DFT results

Compound & Symmetry & Functional & Reuss bulk modulus at 300 K by PBEsol [GPa] \\
\hline
purple plague (AuAl2) & Fm-3m & PBEsol, Reuss's bound at 300 K & 109.8 \\
tetragonal KSm$_2$Hg$_2$Tl & P4/mmm & PBEsol, Reuss's bound at 300 K & 33 \\